ordered TaTe1.5Se0.5 (No. 8) by r²SCAN+D4 → incompressibility 39 GPa